First-principles data

[DFT-PBE] Ag3Mo in Fm-3m (remark: not the ground state): density = 10.09 g/cm³, mean distance to the nearest neighbour = 2.820 Å, lattice constant a = 6.512 Å, mean distance from the Ag site to its 8 nearest neighbours = 2.820 Å